Calculated properties

GGA-PBEsol predicts that the (110) surface of thortveitite-type scandium pyrosilicate (10.2 Å film) has an average nearest-neighbor distance of 1.718 angstrom, a separation of the film's two opposite outermost atomic planes of 9.272 angstrom and a minimum interatomic distance of 1.626 angstrom.
GGA-PBE predicts that the (11-20) surface of Ga3AlN4 (space group P3m1) (4.8 Å film) has an average nearest-neighbor distance of 1.870 angstrom, a separation of the film's two opposite outermost atomic planes of 3.298 angstrom and a minimum interatomic distance of 1.802 angstrom.
GGA-PBEsol predicts that the (001) surface of alpha-cristobalite silicon dioxide (10.6 Å film) has an average nearest-neighbor distance of 1.596 angstrom, a separation of the film's two opposite outermost atomic planes of 9.697 angstrom and a minimum interatomic distance of 1.524 angstrom.
GGA-PBEsol predicts that the (10-10) surface of Li5Al4 (space group P-3m1) (15.4 Å film) has an average nearest-neighbor distance of 2.697 angstrom, a separation of the film's two opposite outermost atomic planes of 14.26 angstrom and a minimum interatomic distance of 2.634 angstrom.
GGA-PBEsol predicts that a (10-10)-oriented film of strontium (about 7 Å thick, with Ca for the outermost Sr) has an average nearest-neighbor distance of 3.822 angstrom, a thickness t measured between outermost atomic centres of 4.209 angstrom and a nearest-neighbor distance between a substituted site and the rest of the film of 3.822 angstrom.
GGA-PBEsol gives the (001) surface of LuNi4As2 (space group P4_2/mnm) (5.6 Å film) an average nearest-neighbor distance of 2.375 angstrom, a separation of the film's two opposite outermost atomic planes of 4.026 angstrom and a minimum interatomic distance of 2.268 angstrom.
GGA-PBEsol gives the (100) surface of TiVO4 (space group Pmn2_1) (5.6 Å film) an average nearest-neighbor distance of 1.768 angstrom, a separation of the film's two opposite outermost atomic planes of 4.995 angstrom and a minimum interatomic distance of 1.738 angstrom.
GGA-PBEsol gives the (001) surface of strontium chromate(VI) (space group P2_1/c) (10.3 Å film) (remark: doubtful) an average nearest-neighbor distance of 1.787 angstrom, a separation of the film's two opposite outermost atomic planes of 9.980 angstrom and a minimum interatomic distance of 1.615 angstrom.
r²SCAN predicts that the (100) surface of RbAuI3 (space group C2/m) (5.9 Å film) has an average nearest-neighbor distance of 2.838 angstrom, a separation of the film's two opposite outermost atomic planes of 5.193 angstrom and a minimum interatomic distance of 2.600 angstrom.
GGA-PBE gives a (100)-oriented film of GaAl2As3 (about 10 Å thick ({110} on the underlying cubic axes), with Sb for the outermost As) an average nearest-neighbor distance of 2.491 angstrom, a thickness t measured between outermost atomic centres of 9.138 angstrom and a nearest-neighbor distance between a substituted site and the rest of the film of 2.599 angstrom.
PBE+D3(BJ) predicts that a two-dimensional crystal of Hf3VSe8 (space group C2/m) (1 layer) (remark: doubtful) has an average nearest-neighbor distance of 2.594 angstrom, a thickness t measured between outermost atomic centres of 3.286 angstrom and a cell length a of 7.245 angstrom.
GGA-PBEsol gives the (111) surface of Cu3Au-type Pt3Zn (8.9 Å film) an average nearest-neighbor distance of 2.704 angstrom, a separation of the film's two opposite outermost atomic planes of 6.808 angstrom and a minimum interatomic distance of 2.694 angstrom.
GGA-PBEsol gives the (100) surface of rutile-type chromium(IV) oxide (11.0 Å film) an average nearest-neighbor distance of 1.839 angstrom, a separation of the film's two opposite outermost atomic planes of 10.62 angstrom and a minimum interatomic distance of 1.758 angstrom.
GGA-PBEsol predicts that the (110) surface of cubic trisodium bismuthide (10.7 Å film) has an average nearest-neighbor distance of 3.187 angstrom, a separation of the film's two opposite outermost atomic planes of 8.755 angstrom and a minimum interatomic distance of 3.152 angstrom.
GGA-PBEsol gives the (110) surface of TiSnS4 (space group Imma) (10.0 Å film) an average nearest-neighbor distance of 2.374 angstrom, a separation of the film's two opposite outermost atomic planes of 8.295 angstrom and a minimum interatomic distance of 2.274 angstrom.
GGA-PBE gives the (11-20) surface of InGaPAs (space group R3m) (6.2 Å film) an average nearest-neighbor distance of 2.441 angstrom, a separation of the film's two opposite outermost atomic planes of 4.646 angstrom and a minimum interatomic distance of 2.341 angstrom.
GGA-PBEsol predicts that the (100) surface of rutile iridium dioxide (9.0 Å film) has an average nearest-neighbor distance of 1.941 angstrom, a separation of the film's two opposite outermost atomic planes of 8.657 angstrom and a minimum interatomic distance of 1.928 angstrom.
GGA-PBE predicts that the (010) surface of In3AlGaN2As3 (space group Cm) (7.8 Å film) has an average nearest-neighbor distance of 2.165 angstrom, a separation of the film's two opposite outermost atomic planes of 7.178 angstrom and a minimum interatomic distance of 1.802 angstrom.
GGA-PBEsol predicts that a (010)-oriented film of HfSnO4 (about 7 Å thick ({100} on the underlying tetragonal axes), with S for the outermost O) has an average nearest-neighbor distance of 2.112 angstrom, a thickness t measured between outermost atomic centres of 8.164 angstrom and a nearest-neighbor distance between a substituted site and the rest of the film of 2.357 angstrom.
GGA-PBE predicts that the (11-20) surface of dimolybdenum nitride (space group R-3m) (5.8 Å film) has an average nearest-neighbor distance of 2.013 angstrom, a separation of the film's two opposite outermost atomic planes of 4.507 angstrom and a minimum interatomic distance of 1.949 angstrom.
GGA-PBE gives the (010) surface of NbSn2 (space group Fddd) (5.0 Å film) an average nearest-neighbor distance of 2.772 angstrom, a separation of the film's two opposite outermost atomic planes of 3.242 angstrom and a minimum interatomic distance of 2.548 angstrom.
GGA-PBEsol gives a (110)-oriented film of iron rhodium (about 10 Å thick, with In for the outermost Fe) an average nearest-neighbor distance of 2.549 angstrom, a thickness t measured between outermost atomic centres of 9.433 angstrom and a nearest-neighbor distance between a substituted site and the rest of the film of 2.652 angstrom.
GGA-PBE gives the (010) surface of CaMgF4 (space group Cmmm) (14.3 Å film) an average nearest-neighbor distance of 2.072 angstrom, a separation of the film's two opposite outermost atomic planes of 13.37 angstrom and a minimum interatomic distance of 1.971 angstrom.
r²SCAN predicts that the (110) surface of chalcopyrite CuGaTe2 (space group I-42d) (6.4 Å film) has an average nearest-neighbor distance of 2.546 angstrom, a separation of the film's two opposite outermost atomic planes of 4.861 angstrom and a minimum interatomic distance of 2.515 angstrom.